Computed values

With B2GP-PLYP-D3(BJ)//ωB97X-D3(BJ), we obtain for the gas-phase dissociative electron attachment e⁻ + MoCpH(CO) → MoCpH⁻ + CO (remark: not checked against measurements) a thermochemical threshold energy at 0 K of 1.30 eV.
With r²SCAN+rVV10, we obtain for an unsupported (011) nanosheet comprising 8 cationic layers of orthorhombic Pca21-HfO2 (P ∥ c, 1 H2O(ads) per face, 37 Å² cell) (remark: not checked against measurements) an effective coordination number in cation layer 1 (counted from the polarization's positive face) of 5.8, an effective coordination number in cation layer 2 (counted from the polarization's positive face) of 6.9, an effective coordination number in cation layer 3 (counted from the polarization's positive face) of 6.4, an effective coordination number in cation layer 4 (counted from the polarization's positive face) of 6.5, an effective coordination number in cation layer 5 (counted from the polarization's positive face) of 6.4 and an effective coordination number in cation layer 6 (counted from the polarization's positive face) of 6.6.
Calculations on the aqueous cleavage of the Si-O bond of SiH2(SiH3)-OH (a cluster model of silicon) by HF2⁻ (3 further explicit waters, etchant at 1 mol/L, associative path) with ωB97M-V/C-PCM//B3LYP-D4 (remark: this method missed its lab check; the change with temperature is unreliable) yield a log10 of the Eyring rate per bond in s⁻¹ (80 °C, 1 mol/L of etchant) of 2.8.
With optB88-vdW//r²SCAN+rVV10, we obtain for the reaction Ru(PhEt)(Et-chd) → Ru(PhEt)* + Et-chd (Ru(PhEt)(Et-chd) = (1-ethyl-1,4-cyclohexadiene)(ethylbenzene)ruthenium) at a full inhibitor layer of (dimethylamino)trimethylsilane (bound by SiMe3(NMe2) + H* → SiC3H9* + C2H7N; 2.8 per nm²) on OH-terminated amorphous SiO2 (4.1 OH nm⁻²) (surface cell area 1.45 nm²) (remark: not checked against measurements; a higher saddle may lie on the way; crowded by its periodic images; from a constrained structure, not a true saddle; one patch of a glass that a learned potential made; the constraint may raise the top; the slab has a lower form; the top is only rough) an activation barrier (from the adsorbed state) of 4.07 eV.
With ωB97M-V//PBE0-D3(BJ), we obtain for the gas-phase reaction RuO2 → RuO + O (remark: not checked against measurements; spin-orbit coupling is treated only roughly) a bond dissociation enthalpy at 298 K of 514.5 kJ/mol, a Gibbs energy of reaction at 298 K and 1 bar of 475 kJ/mol, a Gibbs energy of reaction at 500 K and 1 bar of 447 kJ/mol and a Gibbs energy of reaction at 700 K and 1 bar of 418 kJ/mol.
Calculations on CH3C(O)CHC(CH2)O(ad) → CH3CCHC(CH2)O(ad) + O(ad) on Co/Si-terminated CoSi(100) precovered with 15.4 × 10¹⁴ Si atoms/cm² (supercell area of 1.17 nm²) with r²SCAN+rVV10//rev-vdW-DF2 (remark: the same calculation in rev-vdW-DF2 missed its lab check on clean surfaces' barriers; the surface itself rearranges; the layer rearranges into a higher form than its reference, and a lower one may exist; the slab's lower magnetic state isn't used) yield a reverse activation barrier from the separately adsorbed products of 1.54 eV and an energy of the transition state less that on the clean surface, both relative to the gas of -1.05 eV.
Calculations on a pair of neutral Rb and Y atoms in vacuum (lowest state found, E(AB) − E(A) − E(B)) with scalar-relativistic MP2 (remark: not checked against measurements) yield an interaction energy (2.8 Å apart) of 0.979 eV, an interaction energy (3 Å apart) of 0.699 eV and an interaction energy (3.25 Å apart) of 0.531 eV.
Calculations on gaseous AlMeI⁻ (singlet, anion of: iodo(methyl)aluminium) with ωB97X-D3(BJ) yield a Al-C distance of 2.031 Å, a Al-I distance of 2.728 Å and a C-Al-I angle of 94 degrees.